amorphous InGaZnO4 (a-InGaZnO4), O vacancy holding one H (charge 0; as H on metal; the missing O was bonded to 1 In, 1 Ga and 1 Zn; nearest metals In at 1.9 Å, Zn at 2.0 Å, Ga at 2.3 Å, In at 2.8 Å and In at 3.5 Å); HSE06 (remark: not checked against measurements; a learned potential made the glass; it may ionize in a larger cell); energy of charge state q minus the mean energy of states q−1 and q+1 (q is never stable when positive): 0.61 eV